Calculated properties

TASK predicts that V_N defect in the interface region of Al2O3 on GaN(0001) (1.5 Å into the GaN from interface 1, the Ga face, (0001), of GaN against Al2O3) (remark: one site in one model; a metastable level in HSE06; the defect moves or rebonds away from this site; includes a wider rearrangement of the stack; the same calculation in HSE06 missed its lab check) has a defect transition level (+3/+2) above E_V of GaN of 1.40 eV and a defect transition level (+2/+1) above E_V of GaN of 0.58 eV.